SiO2(101) (α-cristobalite, 4.9 single silanols/nm²), band of the rock of CH3 bonded to C (the highest in wavenumber of 3 such; 4 modes per cell) at the reacting site after the step O-H* + Mo(NtBu)2(NMe2)2 → O-Mo(NtBu)2(NMe2)* + HNMe2, 1.6 nm² surface cell by GGA-PBEsol (remark: such values missed their lab check in r2SCAN+rVV10; the product may have lower forms) => intensity-weighted mean harmonic frequency 998 cm-1